Computed values

Within DFT-r2SCAN, a Si dangling bond (backed by three O) with added S near the interface of SiO2 on Si(001) (3.1 Å into the amorphous SiO2 from interface 1) (remark: one site in one model; shallow levels aren't counted; a lower structure may be missing) is found to have a defect charge stable across the Si bandgap of -1 e.